crystal	system	method	remark	isotropic HFCC of gold-197 [MHz]	b(¹⁹⁷Au) (A_∥ = A_iso + 2b) [MHz]
tetragonal strontium titanate	Au_Ti, charge 0, spin 1/2, about C1 symmetry, nucleus: Au with 6 O at 1.98 to 2.15 Å, part of the defect and with the most spin	DFT-HSE06	transition-metal guests' couplings missed their lab check; this charge is never the stable one; some of the distortion may be the host's own; the orbital term is left out, and may be large	-58.4	19.9